Computed values

Calculations on a C atom (in C6H18N3Ti; bonded to 3 H and N; one of 6 alike) of the adsorbed product of the step Ti(NMe2)4 → Ti(NMe2)3* + NMe2* on Ru(0001)-p(2×2)-O (θ = 1/4, hcp sites) (adsorbed at a surface density of 0.99 × 10¹⁴ per cm²) with r²SCAN on r²SCAN+rVV10 geometries (remark: the product may have lower forms) yield a ground-state q_Bader(C) of 0.42 e and a range (max − min) of C 1s shifts over like atoms in the initial-state approximation of 0.26 eV. Calculations on a C atom (in C3H6O; bonded to O and 2 C, and to Si of the surface) of reacted acetone (inserted into a surface Si-Si bond) on Cl–Si(100)(2×1) with one Si–Cl bond per dimer atom (adsorbed at a surface density of 0.85 × 10¹⁴ per cm²) with r²SCAN on r²SCAN+rVV10 geometries (remark: other products may be lower) yield a ground-state q_Bader(C) of -0.16 e, a final-state Bader charge of C, including the core-hole charge of -0.85 e and a gain in QTAIM electron population of the adsorbate due to the core hole (exaggerates the charge transfer) of 0.40. With r²SCAN on r²SCAN+rVV10 geometries, we obtain for a C atom (in C4H12NO3Si; bonded to 3 H and Si; one of 2 alike) of the adsorbed product of the step O-SiMe2(NMe2)* + O3 → O-SiMe2(NMeCH2-OOOH)* (earlier: SiMe2(NMe2)2 binds at O-H and loses NMe2 as HNMe2) on (101) surface of α-cristobalite SiO₂ with a single-silanol density of 4.9 nm⁻² (adsorbed at a surface density of 0.61 × 10¹⁴ per cm²) (remark: the product may have lower forms) a ground-state q_Bader(C) of -0.88 e, a final-state Bader charge of C, including the core-hole charge of -1.42 e, a gain in QTAIM electron population of the adsorbate due to the core hole (exaggerates the charge transfer) of 0.08 and a range (max − min) of C 1s shifts over like atoms in the initial-state approximation of 0.25 eV. With r²SCAN on r²SCAN+rVV10 geometries, we obtain for a C atom (in C6H16N, which has no bond to the surface; bonded to 3 H and C; one of 3 alike) of reacted NEt3 (turned into C6H16N (with H from the slab, with no bond to the surface)) on (111) surface of TiN with a full oxygen overlayer where the next nitrogen layer would lie and hydrogen on every third oxygen atom (adsorbed at a surface density of 1.08 × 10¹⁴ per cm²) (remark: an idealized termination; other products may be lower) a ground-state q_Bader(C) of -0.03 e. Calculations on the N_C–P_C center in 4H-silicon carbide (4H phase, 0 charge state, occupying two C sites, one coordinated by 4 Si at 1.89 Å and the other by 4 Si at 1.88–1.90 Å) with r2SCAN yield a C Bader charge (one atom, 5.6 Å from the defect center) of -2.74 e. Calculations on a C atom (bonded to 3 H and C) of intact adsorbed BuNH2 on a-HfO₂ functionalized with OH at 6.7 groups/nm² (adsorbed at a surface density of 0.84 × 10¹⁴ per cm²) with r²SCAN on r²SCAN+rVV10 geometries (remark: one small patch, and a learned potential made the glass) yield a ground-state q_Bader(C) of -0.02 e, a final-state Bader charge of C, including the core-hole charge of -1.10 e and a gain in QTAIM electron population of the adsorbate due to the core hole (exaggerates the charge transfer) of 0.07.